Simulation summary

compound	method	remark	binding energy of the free neutral atom to the sheet (positive if bound) [eV]
interstitial Re inside the layer in free-standing monolayer 2H-WSe2	r2SCAN+rVV10	the same atoms are lower as another defect; not checked against measurements	1.96